With r²SCAN+rVV10, we obtain for Fm-3m K2PtCl6(110) on Fm-3m RbBr(110), fit 2 a W_sep of 0.378 J m⁻², a shortest distance across the interface of 3.27 Å and an interface dipole of 0.464 eV.
Calculations on Fm-3m Al (111) deposited on P6_3/mmc GaSe (0001) with r²SCAN+rVV10 yield a shortest distance across the interface of 3.26 Å and an interface dipole of -0.0248 eV.
Calculations on monolayer ZrNCl on Ru(0001) with r²SCAN+rVV10 with HSE06 band edges (remark: this method failed a lab check: a barrier's change between two contacts, against spectra) yield a barrier height ΦBn of 0.0339 eV and a barrier height ΦBp of 2.85 eV.
Calculations on P6_3/mmc PtSn (10-10) deposited on Pnma SrNbO3 (010), lattice match 2 with r²SCAN+rVV10 yield a W_sep of 1.36 J m⁻², a shortest distance across the interface of 3.10 Å and a work function difference (film minus the substrate) of 2.18 eV.